First-principles data

When BaCaAg₃ (No. 63) is calculated with r²SCAN, the shear modulus is 15.7 GPa, the Young's modulus of elasticity is 41.4 GPa, the Poisson's ratio (μ) is 0.31, the theoretical density is 5.83 g/cm³, the bulk modulus (K) is 35.5 GPa and the AU is 0.38.

We ran r²SCAN on Rh₂NbGe (No. 139) and found that its shear modulus is 61.1 GPa, its Young's modulus of elasticity is 169 GPa, its Poisson's ratio (μ) is 0.38, its theoretical density is 10.5 g/cm³, its bulk modulus (K) is 233 GPa and its AU is 2.0.

We ran r²SCAN on α-Pu₂O₃ and found that its shear modulus is 44.9 GPa, its Young's modulus of elasticity is 120 GPa, its Poisson's ratio (μ) is 0.34, its theoretical density is 10.7 g/cm³, its bulk modulus (K) is 125 GPa and its AU is 0.17. In the lab, it shows a density of 10.2 g/cm³ (cubic, theoretical density).

When Y₅Si₂As₂ (No. 64) is calculated with r²SCAN, the shear modulus is 42.2 GPa, the Young's modulus of elasticity is 107 GPa, the Poisson's ratio (μ) is 0.27, the theoretical density is 5.09 g/cm³, the bulk modulus (K) is 77.2 GPa and the AU is 1.0.